- EtSH adsorbed on bare NiO(100), coverage 0.73 per nm², intact: r2SCAN+rVV10 (remark: no Hubbard U) d_min(S_ads-Ni_surf) 2.37 Å